First-principles data

monoclinic EuZrC₄ in C2/m, No. 12 by PBEsol → mean distance from the Eu site to its 10 nearest neighbours 2.662 Å